Formula & Space group & Theory & Mean electron mass [m_e] \\
\hline
SiC$_{3}$O$_{8}$ & C2 & LDA & 1.67 \\